Calculated properties

crystal & system & functional & remark & Hf 4f7/2 CLS relative to the substrate component [eV] \\
\hline
HfO2(-111) (monoclinic, clean surface) & surface Hf atom (bonded to 6 O, and to 2 C of the adsorbate; 1.1 Å below the adsorbate-free surface's top heavy atom) beside intact adsorbed C2H4, at a coverage of 0.76/nm² & PBEsol ΔSCF on r2SCAN+rVV10 geometries & its lab check passed, but had no case like this; less sure for a transition metal in a compound & 0.30 \\